Simulation summary

With HSE06, we obtain for the F<sub>O</sub>-H<sub>i</sub> associate in m-HfO<sub>2</sub> (charge -1, spin 1/2, on the O site with 3 Hf at a mean 2.08 Å, about C1 symmetry, nucleus: Hf with 6 O at 2.10 to 2.20 Å and 1 F at 2.19 Å, with the most spin) (remark: hardly checked against measurements for such a metal; this charge is never the stable one; the orbital term is left out, and may be large; the isotropic part lacks core polarization) a smallest-magnitude principal value of the ¹⁷⁷Hf hyperfine tensor of 5.15 MHz, a ¹⁷⁷Hf principal hyperfine coupling constant (middle by magnitude) of -13.9 MHz and a ¹⁷⁷Hf principal hyperfine coupling constant (largest in magnitude) of -16.7 MHz.